DFT results

| Compound | Symmetry | Case | Functional | Remark | Result |
|---|---|---|---|---|---|
| beta-Si₃N₄ | - | Bi atom occupying a Si lattice site, charge 0, spin 1/2, about Cs symmetry, nucleus: Si with 4 N at 1.67 to 1.75 Å, 1.67 Å from the atom with the most spin, mean of 2 alike | HSE06 hybrid DFT | this charge is never the stable one | Voronoi spin population of the atom 0.005 electrons; l = 0 projected spin population in the atom's PAW sphere -0.001 electrons; d-orbital spin population in the atom's PAW sphere 0.003 electrons |
| 4H-SiC | - | Mo atom occupying a Si lattice site, 4H polytype, charge -1, spin 3/2, on the quasi-cubic site of Si, about Cs symmetry, nucleus: Si with 4 C at 1.84 to 1.90 Å, 3.09 Å from the atom with the most spin, mean of 2 alike | r2SCAN on HSE06 geometries | - | Voronoi spin population of the atom 0.063 electrons |
| diamond cubic Si | - | substitutional Ag impurity, charge +1, spin 1, about Cs symmetry, nucleus: Si with 4 Si at 2.35 to 2.36 Å, 3.75 Å from the atom with the most spin, mean of 2 alike | PBEsol on HSE06 geometries | the ground state is unsure | Voronoi spin population of the atom 0.035 electrons |
| monoclinic HfO2 | P21/c | Nb on Hf's site next to Si on Hf's site, charge -1, spin 1, about C1 symmetry, nucleus: Nb with 7 O at 2.10 to 2.31 Å, part of the defect and with the most spin | PBEsol on HSE06 geometries | - | Voronoi spin population of the atom 1.296 electrons |
| alpha-quartz SiO₂ | - | pair made of a Hf atom occupying a Si lattice site and a Ge atom occupying a Si lattice site, charge -1, spin 1/2, about C1 symmetry, nucleus: Hf with 5 O at 1.92 to 2.55 Å, part of the defect, 3.14 Å from the atom with the most spin | HSE06 hybrid DFT | a lower, rearranged state exists | Voronoi spin population of the atom 0.002 electrons; d-orbital spin population in the atom's PAW sphere 0.001 electrons |
| zinc-blende GaP | - | Mn atom occupying a Ga lattice site, charge 0, spin 2, about C3v symmetry, nucleus: P with 4 Ga at 2.36 Å, 5.98 Å from the atom with the most spin, mean of 3 alike | r2SCAN on HSE06 geometries | - | Voronoi spin population of the atom -0.020 electrons |
| Hf1 O4 Zr1 | #7 | pair made of a La atom occupying a Hf lattice site and a Ga atom occupying a Hf lattice site, polar orthorhombic phase, Hf and Zr in alternate (001) planes, charge -1, spin 1/2, about C1 symmetry, nucleus: Hf with 7 O at 2.07 to 2.19 Å, 2.13 Å from the atom with the most spin | DD-PBE0 on HSE06 geometries | this charge is never the stable one | Voronoi spin population of the atom -0.007 electrons |
| alpha-Al₂O₃ | - | pair made of an Y atom occupying an Al lattice site and a Hf atom occupying an Al lattice site, charge 0, spin 1/2, about C3 symmetry, nucleus: Y with 6 O at 2.09 to 2.28 Å, part of the defect, 2.82 Å from the atom with the most spin | HSE06 hybrid DFT | - | Voronoi spin population of the atom 0.158 electrons; l = 0 projected spin population in the atom's PAW sphere 0.006 electrons; spin-up minus spin-down p occupation in the atom's PAW sphere 0.010 electrons; d-orbital spin population in the atom's PAW sphere 0.173 electrons; f component of the site's PAW-sphere spin magnetisation 0.015 electrons |